Li2MgIn (Fm-3m) / RPBE + Boltzmann transport (remark: the same calculation in r2SCAN missed its lab check) / electron-phonon resistivity ρe-ph at T = 295 K: 10.1 micro-ohm cm / electron-phonon resistivity ρe-ph at T = 373 K: 13.1 micro-ohm cm / electron-phonon resistivity ρe-ph at T = 673 K: 24.3 micro-ohm cm
amorphous SiO2 surface bearing 4.1 OH groups per nm², reaction WF6 → WF5* + F* at a full inhibitor layer of bis(dimethylamino)dimethylsilane (bound by SiMe2(NMe2)2 + H* → SiC4H12N* + C2H7N; 2.1 per nm²), 1.45 nm² supercell, gas pressure 10 Pa / transition-state theory on HSE06-D3(BJ)//r²SCAN+rVV10 (remark: not checked against measurements; a product has no bond to the surface, and might desorb; a surface atom is drawn up, over an unknown barrier; an unconfirmed saddle; one patch of a glass that a learned potential made; the product can fall back, so it assumes a further step that takes 1 s; the slab has a lower form; with estimated vibrations) / lg(r_net / s⁻¹) per site, competing pathways excluded, T = 250 °C: -13.5 / lg(r_net / s⁻¹) per site, competing pathways excluded, T = 400 °C: -10.8 / lg(r_net / s⁻¹) per site, competing pathways excluded, T = 550 °C: -9.7
diamond cubic Si (Fd-3m, #227), pair made of O in an interstitial position and N in an interstitial position (O_i–N_i), charge +1, Cs symmetry, atom: the defect's N, with 3 Si as neighbours / DFT-r2SCAN / Einstein wavenumber ν̃_E in the stiffest direction with the remaining atoms held fixed: 927 1/cm / Einstein-oscillator wavenumber ν̃_E for one atom vibrating along its second-stiffest axis in an otherwise rigid lattice: 707 1/cm / lowest vibrational wavenumber from the single-atom partial Hessian (all other atoms frozen): 298 1/cm
4H-SiC, pair made of H in an interstitial position and substitutional P on the Si site (H_i–P_Si), Si_h site, net magnetic moment 1 μB at q = +1 and 0 μB at q = 0, not the lowest-energy form but a metastable one at q = 0 / HISS (remark: one charge is never the lowest (negative U); such values missed their lab check) / emission FWHM at 0 K for electron capture in charge state +1: 0.42 eV / photoluminescence linewidth at 0 K for recombination of a valence-band hole with the defect in charge state 0: 0.48 eV
gaseous NbCl4(NHMe)⁻, doublet, anion of: tetrachloro(methylamido)niobium / ωB97X-D3(BJ) / max. bond angle Cl-Nb-N: 114 °
amorphous SiOCN with 11% H and one added In atom, for q = +2, averaged over cells with only the lowest-energy site of each counted / DFT-r2SCAN (remark: the glass is a bond-switching model; charge or spin leaves the guest in some cells) / Bader partial charge of indium: 1.12 e / total spin magnetic moment: 1 Bohr magnetons
reaction HCl* → Cl* + H* on Si-terminated C54-TiSi2(111) precovered with 7.3 Cl per nm², in-plane cell area 1.36 nm² / rev-vdW-DF2 (remark: this method missed its lab check on clean surfaces' barriers; the surface itself rearranges; the layer rearranges into a lower form than its reference; the layer has a lower arrangement that the search missed; counts from the reactant's rearranged layer; the top may be too high, as its layer is in a higher form than the reactant's; may include a further rebuilding of the surface) / intrinsic activation energy of the surface step, from the adsorbed reactant: 0.27 eV
gas-phase ion-pair formation e⁻ + Zr(SiH3)(OMe)3 → Zr(SiH3)(OMe)2⁺ + OCH3⁻ + e⁻ / B2GP-PLYP-D3(BJ)//ωB97X-D3(BJ) (remark: not checked against measurements) / thermodynamic threshold energy at 0 K: 9.77 eV